First-principles data

When perovskite dysprosium cobaltite (at 600 K) is calculated with r²SCAN+U, the lattice thermal conductivity (a) is 4.9 W/(m K), the lattice thermal conductivity (b) is 4.8 W/(m K) and the lattice thermal conductivity (c) is 4.7 W/(m K).

We ran r2SCAN meta-GGA on BaSbO2Cl (space group #63) (at 600 K) and found that its lattice thermal conductivity is 2.1 W/(m K), its isotopically pure lattice thermal conductivity is 2.1 W/(m K), its lattice thermal conductivity in 100 nm grains is 1.8 W/(m K), its lattice thermal diffusivity is 1.1 mm²/s, its isochoric heat capacity is 1.89 MJ/(m³ K) and its heat capacity weighted anharmonic linewidth percent of frequency is 5.8.

We ran r2SCAN meta-GGA on silver indium tungstate (AgInW2O8) (space group #13) (at 300 K) and found that its lattice thermal conductivity (a) is 1.4 W/(m K), its lattice thermal conductivity (b) is 1.9 W/(m K) and its lattice thermal conductivity (c) is 3.4 W/(m K).

When Ba2VS3F2 (space group #62) (at 300 K) is calculated with r2SCAN meta-GGA, the lattice thermal conductivity (a) is 2.9 W/(m K), the lattice thermal conductivity (b) is 2.2 W/(m K) and the lattice thermal conductivity (c) is 1.9 W/(m K).

We ran r2SCAN meta-GGA on Ca2RhHfO6 (space group #14) (at 600 K) and found that its lattice thermal conductivity is 3.0 W/(m K), its isotopically pure lattice thermal conductivity is 3.0 W/(m K), its lattice thermal conductivity in 100 nm grains is 2.4 W/(m K), its lattice thermal diffusivity is 0.92 mm²/s, its isochoric heat capacity is 3.25 MJ/(m³ K) and its heat capacity weighted anharmonic linewidth percent of frequency is 4.3.

When Ni2GaSbO6 (space group #146) (at 300 K) is calculated with r²SCAN+U, the lattice thermal conductivity is 14 W/(m K), the isotopically pure lattice thermal conductivity is 14 W/(m K), the lattice thermal conductivity in 100 nm grains is 7.5 W/(m K), the lattice thermal diffusivity is 4.5 mm²/s, the isochoric heat capacity is 3.02 MJ/(m³ K) and the heat capacity weighted anharmonic linewidth percent of frequency is 1.3.

When LiCa3OsO6 (space group #167) (at 300 K) is calculated with r2SCAN meta-GGA, the lattice thermal conductivity (a) is 2.7 W/(m K), the lattice thermal conductivity (b) is 2.7 W/(m K) and the lattice thermal conductivity (c) is 3.5 W/(m K).

When gadolinium disulfide (GdS2) (space group #14) (at 300 K) is calculated with r2SCAN meta-GGA, the lattice thermal conductivity (a) is 2.7 W/(m K), the lattice thermal conductivity (b) is 3.0 W/(m K) and the lattice thermal conductivity (c) is 2.8 W/(m K).

When KNa2BN2 (space group #139) (at 300 K) is calculated with r2SCAN meta-GGA, the lattice thermal conductivity (a) is 3.3 W/(m K), the lattice thermal conductivity (b) is 3.3 W/(m K) and the lattice thermal conductivity (c) is 2.3 W/(m K).

We ran r2SCAN meta-GGA on lanthanum oxyselenide (La2O2Se) (space group #164) (at 300 K) and found that its lattice thermal conductivity is 9.9 W/(m K), its isotopically pure lattice thermal conductivity is 10 W/(m K), its lattice thermal conductivity in 100 nm grains is 6.1 W/(m K), its lattice thermal diffusivity is 5.5 mm²/s, its isochoric heat capacity is 1.79 MJ/(m³ K) and its heat capacity weighted anharmonic linewidth percent of frequency is 1.7.

We ran r²SCAN+rVV10 on MnOSe (space group #62) (at 300 K) and found that its lattice thermal conductivity (a) is 40 W/(m K), its lattice thermal conductivity (b) is 47 W/(m K) and its lattice thermal conductivity (c) is 3.0 W/(m K).

When Zn3BeTe4 (space group I-42m) (at 600 K) is calculated with r²SCAN+rVV10, the lattice thermal conductivity (a) is 7.3 W/(m K), the lattice thermal conductivity (b) is 7.3 W/(m K) and the lattice thermal conductivity (c) is 6.6 W/(m K).

When Sn3Ge (space group P-4m2) (at 600 K) is calculated with r2SCAN meta-GGA (remark: metallic, and in good metals electrons carry most of the heat; by PBEsol + spin-orbit coupling, their part is 32 W/(m K) at 300 K; the lattice part leaves out scattering by electrons, so may be too high), the lattice thermal conductivity (a) is 8.4 W/(m K), the lattice thermal conductivity (b) is 8.4 W/(m K) and the lattice thermal conductivity (c) is 7.4 W/(m K).

When MnSbSe2I (space group #12) (at 300 K) is calculated with r²SCAN+rVV10, the lattice thermal conductivity is 1.1 W/(m K), the isotopically pure lattice thermal conductivity is 1.1 W/(m K), the lattice thermal conductivity in 100 nm grains is 0.89 W/(m K), the lattice thermal diffusivity is 0.72 mm²/s, the isochoric heat capacity is 1.49 MJ/(m³ K) and the heat capacity weighted anharmonic linewidth percent of frequency is 4.3.

When Cu2F5 (space group #15) (at 300 K) is calculated with r2SCAN meta-GGA, the lattice thermal conductivity is 5.1 W/(m K), the isotopically pure lattice thermal conductivity is 5.1 W/(m K), the lattice thermal conductivity in 100 nm grains is 4.0 W/(m K), the lattice thermal diffusivity is 1.6 mm²/s, the isochoric heat capacity is 3.16 MJ/(m³ K) and the heat capacity weighted anharmonic linewidth percent of frequency is 2.8.

When K3AcBi2S6 (space group #12) (at 300 K) is calculated with r²SCAN+rVV10, the lattice thermal conductivity is 1.4 W/(m K), the isotopically pure lattice thermal conductivity is 1.4 W/(m K), the lattice thermal conductivity in 100 nm grains is 1.0 W/(m K), the lattice thermal diffusivity is 0.98 mm²/s, the isochoric heat capacity is 1.41 MJ/(m³ K) and the heat capacity weighted anharmonic linewidth percent of frequency is 5.9.